| compound | space group | case | functional | result |
|---|---|---|---|---|
| CaLaIrAu | No. 38 | - | vdW-DF-cx | enthalpy of formation -0.65 eV/atom |
| Li2MgSiS4 | No. 82 | - | RPA@r2SCAN | enthalpy of formation -1.45 eV/atom |
| WOs2Ni | No. 123 | in the WFe2Ni lattice | MACE-MPA-0 (machine-learned potential) | K_0 756 GPa |
| Ba2Mg4Cu2ZnCd | P4mm | - | PBEsol | softest optical mode frequency at q = 0 (negative if unstable) 29.32 cm⁻¹ |